Within HSE06, Mg3FeAl8Si10O36 (C2, #5) is found to have a computed band gap of 4.23 eV.

TiZn (Pmma, #51) was studied in r2SCAN, where its computed band gap equals 0.00 eV.